NbAl<sub>3</sub> (niobium trialuminide) [I4/mmm, no. 139], Mo-on-Nb substitution (Mo<sub>Nb</sub>), chemical potentials bounded by the elemental phases or spontaneous vacancy formation, competing compounds not considered / PBEsol on r2SCAN geometries (remark: not checked against measurements) / solution energy (Nb-rich, Mo from bulk Mo): 0.47 eV / solution energy (Al-rich, Mo from bulk Mo): -1.23 eV